Computed values

Ge₄NbWN₈ (No. 51) / r2SCAN / total magnetic moment per atom: 0.0 μB per atom
KMoSbO₅ (No. 14) / G0W0@r2SCAN / calculated G0W0 direct quasiparticle gap: 5.53 eV
CaNb2O6 (C2/m) / HSE06 / calculated min. direct gap: 5.27 eV / calculated Eg (with SOC): 5.27 eV
ordered Ba₁.₈₇₅Sr₀.₁₂₅BiAlO₆ (No. 160) / r2SCAN / heat of formation: -2.4 eV per atom
AgHg₃ (No. 187), (101̄0) surface / LDA / surface energy γ: 0.5 J m⁻²
ZnSb₂ (No. 92), temperature: 600, bands: hse06, doping: 19 / r2SCAN's bands fitted to HSE06's (with spin-orbit coupling) / bandgap of the input band structure (HSE06 with spin-orbit coupling, negative if the bands overlap): 1.20 eV
Sn(PF₆)₂ (No. 205) / HSE06+D3 / calculated VBM–CBM gap: 7.3 eV
LiHgTiNbO6 (Pc), (010) surface / r2SCAN / ionization energy: 7.0 eV
RaBa₂SrCe₄As₈ (No. 12) / r2SCAN / ρ_calc: 5.86 g cm⁻³ / formation energy with respect to competing phases: 47 meV per atom / E_coh per atom: 4.35 eV per atom
K7Pd6Se12I (R3m) / HSE06 / average volume per atom: 28 Å3/atom
BaYbFe₆Pt₂Sb₂₄ (No. 148), temperature: 300 / Boltzmann equation in r2SCAN / isotropic average of the lattice thermal conductivity at 300 K at the r2SCAN level: 1.35 W/m·K / κ_lat along the lowest-conductivity axis (T = 300 K, BTE, r²SCAN): 1.30 W/m·K / κph anisotropy ratio (max/min, 300 K, r2SCAN-BTE): 1.12 / mean phonon Γ/ω at 300 K (r2SCAN BTE): 1.79 % / fraction of the phonon thermal conductivity carried by interband tunneling at 300 K (r2SCAN BTE): 17.39 %
KCuZnP₄ (No. 22) / HSE06 / average volume per atom: 19 Å3/atom